triclinic C₈H₁₆CdCl₄N₆ (space group P1̄, #2) was studied in DFT (r2SCAN), where its r2SCAN gap without the coupling equals 3.82 eV.
orthorhombic RhSbSe (space group Pca2₁, #29) was studied in DFT (r2SCAN), where its r2SCAN gap without the coupling equals 0.82 eV.
Within DFT (r2SCAN), triclinic C₂₈H₁₈N₄O₄S₄ (space group P1̄, #2) is found to have a r2SCAN gap without the coupling of 1.17 eV.
trigonal AcScMoO₆ (space group P312, #149) was studied in DFT (r2SCAN), where its r2SCAN gap without the coupling equals 2.86 eV.
monoclinic C₁₃H₁₇NO₄S (space group P2₁, #4) was studied in DFT (r2SCAN), where its r2SCAN gap without the coupling equals 4.44 eV.
Within DFT (r2SCAN), monoclinic KTlBeF₆ (space group P2₁/m, #11) is found to have a r2SCAN gap without the coupling of 3.94 eV.
tetragonal Na₂Al(OH)₄Cl (space group P4/nmm, #129) was studied in DFT (r2SCAN), where its r2SCAN gap without the coupling equals 5.36 eV.
Within DFT (r2SCAN), monoclinic Sr₂Ti₆O₁₁N₂ (space group Cm, #8) is found to have a r2SCAN gap without the coupling of 2.18 eV.
orthorhombic CdAs (space group Pbca, #61) was studied in DFT (r2SCAN), where its r2SCAN gap without the coupling equals 0.41 eV.
monoclinic Ba₃PtAl₁₀O₂₀ (space group C2/m, #12) was studied in DFT (r2SCAN), where its r2SCAN gap without the coupling equals 3.22 eV.
orthorhombic Sr₃TeSe₂ (space group Immm, #71) was studied in DFT (r2SCAN), where its r2SCAN gap without the coupling equals 2.30 eV.
Within DFT (r2SCAN), hexagonal CsIF₂ (space group P6₃/mmc, #194) is found to have a r2SCAN gap without the coupling of 3.00 eV.